DFT results

r²SCAN+rVV10 on rescaled rev-vdW-DF2 geometries predicts that Hf in place of one Si atom in the top plane of the Si-terminated MnP-type RhSi(011) surface (crystal axes b, a, c in order of increasing length) (remark: the same calculation in rev-vdW-DF2 missed its lab check on pure metals; reference state: a whole plane shifted sideways, so it may depend on the slab's size) has a segregation energy (from the like site 4.2 Å deep, negative if this site is favored) of -0.80 eV.
rev-vdW-DF2 predicts that CH$_3$C(O)NCH* → CH$_3$C(O)NC* + H* on Ru(0001) (remark: this method missed its lab check) has an activation barrier from the adsorbed reactant of 0.56 eV.
ωB97X-D3(BJ) predicts that gaseous Hf(NMe2)4 (name: tetrakis(dimethylamido)hafnium (TDMAH)) has a Hirshfeld charge on the Hf atom of 0.70 e and a Hirshfeld charge on each dimethylamido ligand of -0.17 e.
TASK on r²SCAN geometries predicts that InGaZnO$_4$:Zr (R3m, 11.1% substitution on the Ga site, [Zr] = 1.4×10²¹ cm⁻³) (Ga and Zn ordered into separate layers, periodic impurities in the neutral charge state, lattice vectors from r2SCAN before doping, SOC off) (remark: the same calculation in HSE06 missed its lab check) has a Fermi level above the valence band edge of 3.967 eV, a rise of the absorption edge of 1.312 eV, an optical effective mass of the electrons of 0.482 m_e and a unscreened plasma energy of 1.98 eV.